## Al2 Co2 Cu1 In2 Ni1 [Pm], superlattice with 2/2 periodicity
PBEsol results
mean distance from Al to its 8 nearest neighbours: 2.521 Å
mean distance from In to its 8 nearest neighbours: 2.687 Å

## Al1 Mg4 Y6 Zn1 [P2/m], superlattice with 1/1 periodicity
r2SCAN results
mean distance from Al to its 8 nearest neighbours: 3.217 Å
mean distance from Zn to its 8 nearest neighbours: 3.199 Å